DFT results

Task: estimate the r2SCAN result for neutral C at an interstitial site in hexagonal MoCr2 [P6_3/mmc] (36-atom host supercell).
Answer: density of states within about 0.4 eV of the Fermi level 1.103 states/eV per atom

Task: estimate the SCAN+rVV10 result for tetragonal MgTiNi [P4/nmm].
Answer: density of states within about 0.4 eV of the Fermi level 0.803 states/eV per atom

Task: estimate the PBEsol result for Zr4AlC2Sb [P-6m2].
Answer: density of states within about 0.4 eV of the Fermi level 0.416 states/eV per atom

Q: What does HSE06 give for NbPd14Ag [P4/mmm]?
A: The density of states within about 0.4 eV of the Fermi level is 0.658 states/eV per atom.

Q: What does PBEsol give for Pt replacing Ni in monoclinic YNi4Zn8 [C2/m] (sublattice concentration 1/8)?
A: The density of states within about 0.4 eV of the Fermi level is 0.506 states/eV per atom.

Q: What does r2SCAN+SOC give for a neutral vacancy on the Ge sublattice (9-fold site) in hexagonal BaPd6Ge4 [P-6m2] (33-atom host supercell)?
A: The density of states within about 0.4 eV of the Fermi level is 0.399 states/eV per atom.

Q: What does r2SCAN give for orthorhombic Nb3CN2 [Cmc2_1]?
A: The density of states within about 0.4 eV of the Fermi level is 0.336 states/eV per atom.

Q: What does HSE06 give for a neutral vacancy on the Nb sublattice (site 2 of 5) in monoclinic ordered Ta0.375Nb0.625P [Cm] (32-atom host supercell)?
A: The density of states within about 0.4 eV of the Fermi level is 0.277 states/eV per atom.

Task: estimate the SOGGA result for monoclinic Mn2Fe2Pt4Ni5 [Cm].
Answer: density of states within about 0.4 eV of the Fermi level 0.941 states/eV per atom, spin polarisation near the Fermi level -18.13 % and largest spin moment on one atom 3.416 μB

Task: estimate the MS-PBEl result for orthorhombic BaZn5 [Cmcm].
Answer: density of states within about 0.4 eV of the Fermi level 0.384 states/eV per atom

Q: What does r2SCAN give for tetragonal Ba2MnReO6 [I4/mmm] (remark: doubtful)?
A: The density of states within about 0.4 eV of the Fermi level is 0.388 states/eV per atom, the spin polarisation near the Fermi level is -37.10 % and the largest spin moment on one atom is 4.174 μB.

Q: What does PBEsol give for a neutral vacancy on the Sr sublattice in trigonal Sr3RhIn3Sn2 [P31m] (27-atom host supercell) (remark: doubtful: the average over energy may be far from the value at the Fermi level itself, and can even change the other way)?
A: The density of states within about 0.4 eV of the Fermi level is 0.593 states/eV per atom.

Task: estimate the r2SCAN+SOC result for Zr replacing Ti in L12 TiRh3 (x_Zr = 12.5%).
Answer: density of states within about 0.4 eV of the Fermi level 0.837 states/eV per atom

Q: What does SG4 give for Ta substituting for Zr in Zr2Ti3Ir [R-3m] (1 in 8)?
A: The density of states within about 0.4 eV of the Fermi level is 1.091 states/eV per atom.

Task: estimate the rMS-RPBEl result for Bi replacing Ti in AlB2-type TiB2 (sublattice concentration 1/8).
Answer: density of states within about 0.4 eV of the Fermi level 0.220 states/eV per atom

Q: What does LDA give for Cr replacing vanadium in tetragonal Zr2VAuN [P4/mmm] (x_Cr = 25%) (remark: doubtful)?
A: The density of states within about 0.4 eV of the Fermi level is 0.773 states/eV per atom, the spin polarisation near the Fermi level is -0.04 %, the net spin moment of the cell is 0.240 μB and the largest spin moment on one atom is 1.316 μB.